Calculations on an In atom (neighbours O at 2.09, 2.14, 2.17, 2.19, 2.22 and 2.50 Å; nearest metal Zn at 2.96 Å; 4.31 Å from the defect) at an O vacancy holding one H (charge 0; as H on metal; the missing O was bonded to 3 In and 1 Ga; nearest metals Ga at 1.9 Å, In at 2.3 Å, In at 2.5 Å, In at 2.8 Å and In at 2.9 Å) in low-density non-crystalline InGaZnO4 (mass density 5.53 g/cm³) with HSE06 on r2SCAN geometries (remark: not checked against measurements; a learned potential made the glass; this method's Ga and In couplings were 30 to 70% too small in two measured radicals; the isotropic part lacks core polarization; this form is never the stable one in HSE06) yield an isotropic ¹¹⁵In hyperfine coupling of 32.6 MHz, a principal ¹¹⁵In hyperfine value (smallest in size) of 30.4 MHz, a principal ¹¹⁵In hyperfine value (middle in size) of 30.6 MHz and a principal ¹¹⁵In hyperfine value (largest in size) of 36.8 MHz.

Calculations on the Al_{i} defect in B4C (boron carbide) [Cm] with DD-RSH-CAM (remark: a lower state may be missing; a further charge may be stable; this method missed its lab check) yield a highest stable charge of 3 e.